Computed values

1. AuPtMg [No. 62]: DFT-r2SCAN cohesive energy 4.19 eV atom⁻¹, density of states at the Fermi level 0.333 per eV per atom
2. Ta2NbBi [P4/mmm]: r2SCAN+rVV10 cohesive energy 6.49 eV atom⁻¹, density of states at the Fermi level 0.948 per eV per atom